First-principles data

Task: estimate the hybrid DFT (HSE06) result for NbMoPd (P4/nmm) (-1% biaxial strain in the (001) plane).
Answer: lowest optical phonon at the zone centre (negative if imaginary) 107.5 cm⁻¹

Task: estimate the DFT (PBEsol) result for K2Li2TiTe4 (C222) (remark: without LO-TO splitting).
Answer: highest zone-center phonon 387 cm-1